Calculated properties

tungsten trioxide (WO$_{3}$) (No. 129), substitutional Fe on the W site (Fe$_\text{W}$), x_Fe = 12.5% by r2SCAN => length of lattice vector a 5.297 Å, unit-cell edge length c 3.917 Å, ⟨d⟩ from the doped site to its 5 NNs 1.803 Å, volume change per atom -1.958 %
bismuth niobate (BiNbO$_{4}$) (No. 88), (101) surface plane, 9.6 Å thick film by HSE06 => mean nearest-neighbor separation 1.913 Å, distance between the top and bottom atomic planes of the slab 8.522 Å, shortest interatomic contact 1.749 Å
CaHOAt (No. 12), (010) surface plane, 6.2 Å thick film by HSE06 => theoretical smallest valence-to-conduction band gap at the same k-point 4.168 eV
KBiO$_{2}$ (No. 15), (100) surface plane, 15.9 Å thick film by mTASK => E$_{vac}$ − E$_{VBM}$ 4.90 eV
Sr5Pd2In (Fmmm), La substituting for Sr (3-fold site), 1 in 20 by r2SCAN => density of states N(E) averaged over approximately E$_{F}$ ± 0.4 eV 0.543 states/eV per atom
IrRhCoCu (No. 156) by PET-OMat-S (machine-learned potential) => bulk modulus B$_{0}$ 202 GPa
ordered Ta$_{2.5}$Nb$_{1.5}$CN (No. 156), neutral missing N atom (v$_\text{N}$) (next to 6 Ta), 48 atoms per supercell, pure elements as reference by r2SCAN => formation energy 3.36 eV
AuCu$_{4}$ (No. 71), neutral missing Cu atom (v$_\text{Cu}$) (next to 1 Au and 11 Cu), 35-atom cell, Cu-rich growth conditions by r2SCAN => formation energy 1.16 eV
Sc$_{3}$CAs (No. 63), neutral As self-interstitial (As$_\text{i}$), 30 atoms per supercell, pure elements as reference by r²SCAN+SOC => formation energy 1.44 eV
Al11InP2Sb10 (Amm2) by MACE-MPA-0+D3(BJ) (machine-learned potential) => average volume per atom 27.6 Å3/atom
Sc$_{4}$GeCBi (No. 11), neutral missing C atom (v$_\text{C}$), 28-site supercell by r2SCAN => mean radial shift ⟨Δr⟩ of the defect's first neighbours (negative if inward) 0.059 Å, maximum host-atom displacement 0.265 Å
Al4PAsSb2 (P3m1), (11-20) surface, 10.3 Å film by HSE06 => theoretical energy gap 1.64 eV
YScN2 (R3m), As substituting for N (site 8 of 8), 1 in 24 by r²SCAN+D3(BJ)-ATM (remark: doubtful: it includes the strain energy of another functional's geometry) => substitution energy 3.44 eV
Ca$_{2}$Hf$_{3}$O$_{8}$ (No. 12), (100) surface plane, 5.2 Å thick film by HSEsol => theoretical smallest valence-to-conduction band gap at the same k-point 4.647 eV
K$_{2}$NiCl$_{5}$ (No. 107) by optPBE-vdW (remark: doubtful: the k-points may have missed a band edge, or a crossing of bands) => theoretical energy gap 0.48 eV
tetragonal double perovskite Cs$_{2}$AgAuCl$_{6}$, substitutional F on the Cl site (F$_\text{Cl}$) (next to 1 Ag), sublattice concentration 1/24 by r²SCAN+D3(BJ) => substitution energy -0.84 eV